First-principles data

compound; theory; remark; closest Ir-Ir approach [Å]
Σ33 (441)[1-10] symmetric tilt grain boundary in fcc Ir; r2SCAN meta-GGA; may include another fault beside the boundary; 2.48